Calculated properties

MnGe$_2$ (space group I4/mcm)
functional: DFT-PBE
largest atomic moment: 1.75 μB
magnetisation: 0.42 T
size of the spin polarisation at Fermi level: 14 %
lead of parallel spins over the best other order: 25 meV per magnetic atom

AuGd$_2$Ge (space group Amm2)
functional: DFT (r2SCAN)
largest atomic moment: 7.14 μB
magnetisation: 1.76 T
size of the spin polarisation at Fermi level: 59 %
lead of parallel spins over the best other order: 7 meV per magnetic atom

RbCoCrF6 (space group F-43m)
functional: r2SCAN+U
largest atomic moment: 2.66 μB
magnetisation: 0.55 T
lead of parallel spins over the best other order: 9 meV per magnetic atom

Fe$_2$ThP$_2$ (space group P4/nmm)
functional: DFT (r2SCAN)
remark: the magnetic order is undecided
largest atomic moment: 2.71 μB
magnetisation: 0.39 T
size of the spin polarisation at Fermi level: 17 %
lead of parallel spins over the best other order: 1 meV per magnetic atom

NpBaLiN$_3$ (space group Cmcm)
functional: DFT (r2SCAN)
largest atomic moment: 1.21 μB
magnetisation: 0.00 T
lead of parallel spins over the best other order: -35 meV per magnetic atom

MnNiAc$_2$O$_6$ (space group I4/mmm)
functional: r2SCAN+U
largest atomic moment: 2.71 μB
magnetisation: 0.00 T
lead of parallel spins over the best other order: -12 meV per magnetic atom

Na3Co5O10 (space group Cm)
functional: r2SCAN+U
largest atomic moment: 1.05 μB
magnetisation: 0.00 T
lead of parallel spins over the best other order: -22 meV per magnetic atom

TiICl$_2$ (space group Cmcm)
functional: r2SCAN+U+rVV10
largest atomic moment: 0.77 μB
magnetisation: 0.00 T
lead of parallel spins over the best other order: -85 meV per magnetic atom